crystal & symmetry & case & theory & remark & result & measured \\
\hline
thallium iodide & - & atomically thin sheet, in-plane strain: +1.5%, biaxial & rev-vdW-DF2 & - & minimum optical phonon frequency ω_min at the Γ point (imaginary modes negative) 17.56 cm⁻¹ & - \\
HfSnSi2O8 & Immm & - & SevenNet-0 (machine-learned potential) & - & Hill shear modulus 124.6 GPa; VRH Young's modulus 319.6 GPa & - \\
monoclinic ordered NiSi0.25Ge0.75 & Cm & - & DFT (PBEsol) & - & V/N 12.8 Å^3/atom & - \\
Ti2Ni2GeSi3 & Pm & +2% biaxial strain in the (001) plane & DFT (PBE) & - & longest Ti bond length in the first coordination shell 3.118 angstrom; ε⊥ (normal to the (001) plane) -1.748 % & - \\
PbZrO2Se & P4/mmm & at 12 GPa & DFT (PBEsol) & - & V/N 16.9 Å^3/atom & - \\
bcc iron & Im-3m & b.c.c. input cell & DFT (PBE) & - & magnetic moment 2.19 μ_B/atom & saturation moment per atom 2.2 μB (bcc) \\
PbSiAs2 & R3m & at 3 GPa & PET-MAD-S 1.6+D3(BJ) (machine-learned potential) & - & V/N 26.5 Å^3/atom & - \\
C15 RbBi2 & - & - & DFT (PBE) & - & V/N 38.2 Å^3/atom & - \\
Cs2Tl2Br3Cl3 & Fmm2 & - & DFT-LDA & doubtful: the gap is so narrow that the bands may be crossed or inverted & computed E_gap 0.08 eV & - \\
cubic Ca1 O3 Ta1 & Pm-3m & uniaxial [110] strain of +1.5% & DFT (PBEsol) & - & volumetric mass density 7.036 g/cm³; avg. NN distance rNN 2.152 angstrom; minimum first-shell distance around Ca 2.785 angstrom; longest Ca bond length in the first coordination shell 2.861 angstrom; mean ε_trans -0.638 % & - \\
monoclinic As4 Mo1 Nb1 & Cm & uniaxial [010] strain of +1.2% & r2SCAN meta-GGA & - & average DOS within approximately ±0.2 eV of the Fermi level 0.463 states/eV per atom; strain energy per atom 1.145 meV per atom; applied uniaxial stress (σ > 0 for tension) 1.666 GPa & - \\
trigonal C2 Si1 Zr1 & P3m1 & -1% biaxial strain parallel to (0001) & DFT-LDA & - & strain energy per atom 2.716 meV per atom; mean in-plane normal stress in the tension-positive convention -3.452 GPa & - \\